Computed values

Calculations on YNpO4(OH)2 (P-1) with r²SCAN shifted to the HSE06 gap yield an onset of direct absorption at 1 per μm of 3.34 eV, a calculated onset above band gap of 0.20 eV, an onset of direct absorption at 10 per μm of 4.38 eV, a direct absorption at 589 nm of 0.00 per μm and an efficiency of an ideal solar cell 0.5 μm thick by direct absorption of 1.7 %. With r²SCAN+rVV10 shifted to the HSE06 gap, we obtain for CsBiGeTe3 (P21/m) a refractive index at 589 nm (along b) of 3.86, a refractive index at 589 nm (at 32° from a) of 3.41 and a refractive index at 589 nm (at 56° from c) of 4.21.